Calculated properties

- α-cristobalite SiO2(101) with 4.9 NH2 per nm², etch step (*O)3SiF + HCl(g) → (*O)2SiClF + *OH (HCl breaking the Si-O back bond), 1.63 nm² cell: transition-state theory on r2SCAN+rVV10 (remark: this method missed its lab check on barriers; the surface is metastable, as it has a lower form) decadic logarithm of the barrier-crossing frequency per vacant site in s⁻¹ from the gas at 1 Torr and 250 °C -8.8, decadic logarithm of the barrier-crossing frequency per vacant site in s⁻¹ from the gas at 1 Torr and 600 °C -4.3